Calculated properties

uncharged aqueous species [Sc(HO2)3(H2O)3], distorted dodecahedral, singlet, ligand bound by 3 O and 2 OH, protonated at O and coordinated O ×2; ligand, in any protonation state: peroxide
functional: B3LYP-D4/C-PCM with no outer waters
minimum Sc–O_ligand bond length: 2.049 Å
longest bond length from Sc to the ligand's O: 2.107 Å
bond length from Sc to the ligand's OH: 2.278 Å
shortest Sc–Ow bond distance: 2.263 Å
longest Sc–O(H2O) bond: 2.303 Å